First-principles data

formula  system  functional  remark  A<sub>iso</sub>(²⁹Si) [MHz]  ²⁹Si anisotropic hyperfine parameter b (with A∥ = a + 2b) [MHz]
Si  interstitial Sc (Sc<sub>i</sub>), charge 0, spin 3/2, about Td symmetry, nucleus: Si with 4 Si at 2.35 Å, 9.73 Å from the atom with the most spin, mean of 12 alike  r²SCAN on HSE06 geometries  the ground state is unsure; sensitive to the k-mesh; the isotropic part lacks core polarization  -3.48  -0.06